Computed values

r²SCAN molecular dynamics predicts that one impact of a neutral 5 eV H atom on pristine copper (111) surface (θ_i = 0° from the normal, aim point 0.1 Å off the topmost Cu, impact parameter b = 0.10 Å (top Cu) and 1.36 Å (Cu, 2.1 Å deep), T_slab = 0 K) (remark: the total energy wasn't well conserved; one trajectory, not a mean; leaves out the loss to the electrons, which may be larger) has a maximum Cu recoil energy in the slab of 0.35 eV.